First-principles data

Formula & Symmetry & Method & Remark & Magnetization M [μB per atom] \\
\hline
TlVO3 & Pc & r²SCAN & - & 0.00 \\
Zn8Be8Ge15RuN32 & P-4 & B3LYP & - & 0.00 \\
Sc2HfGe4Se9 & P-1 & r²SCAN+rVV10 & - & 0.00 \\
intermetallic W$_7$Mn$_2$Pt$_3$ & P4/mmm & r²SCAN & - & 0.00 \\
Hg8Cd7PtO16 & P21/c & HSE & - & 0.00 \\
Ca3LaSb3 & R-3 & r²SCAN+rVV10 & - & 0.00 \\
cobalt hafnium germanide Co$_2$HfGe & P6$_3$/mmc & r²SCAN & - & 0.00 \\
scandium ruthenium germanide ScRu$_4$Ge$_2$ & P4$_2$/mnm & GGA-PBEsol & - & 0.00 \\
Ni$_3$GeSi$_5$ & P3m1 & r²SCAN & - & 0.00 \\
Ba$_{17}$Ti$_{14}$O$_{44}$(O$_2$) & Immm & r²SCAN+U+rVV10 & - & 0.00 \\
strontium magnesium bromide SrMg$_2$Br$_6$ & P$\bar{3}$1m & r²SCAN & - & 0.00 \\
BaSrZnTeO$_6$ & F$\bar{4}$3m & r²SCAN+rVV10 & - & 0.00 \\
trigonal La2IrI2 & P-3m1 & r²SCAN & - & 0.00 \\
Ag$_{15}$In$_8$Ga$_8$MoTe$_{16}$Se$_{16}$ & P2 & r²SCAN+rVV10 & the magnetic order is undecided & 0.00 \\
lanthanum cobalt scandium oxide La$_2$CoScO$_6$ & P2$_1$/c & r²SCAN & - & 0.00 \\
bismuth niobium oxide BiNb$_5$O$_{15}$ & P$\bar{1}$ & r²SCAN & - & 0.00 \\